| Crystal | Symmetry | Method | Hole mass (harmonic mean over directions) [m_e] |
|---|---|---|---|
| Ga2Si2O7 | #12 | TM | 1.514 |